crystal  case  theory  remark  free surface segregation energy E_seg (bulk Mo substitutional reference, most stable site on either fracture surface, exothermic negative) [eV]
Mo Σ7 (321)[-111] symmetric tilt GB (bcc) containing Mg  one solute atom per 0.93 nm²  r2SCAN meta-GGA  not checked against measurements  -1.80